Computed values

Task: estimate the DFT (r2SCAN) result for In$_{2}$Ga$_{2}$AlSb$_{5}$ (R3m, No. 160) (+1.5% biaxial strain in (0001), no Poisson relaxation).
Answer: E$_{strained}$ − E$_{unstrained}$ 5.107 meV per atom and average in-plane stress (σ$_{xx}$ + σ$_{yy}$)/2 (tensile > 0) 1.664 GPa

Task: estimate the DFT-PBEsol result for Sn$_{2}$Cd$_{2}$Se$_{3}$Te (P4/mmm, No. 123).
Answer: atomic volume 25.5 Å3/atom